Computed values

[PBE] MoMnNi2 (space group P4/mmm) (remark: not the ground state; without LO-TO splitting): highest-frequency Γ mode without LO–TO splitting = 254 1/cm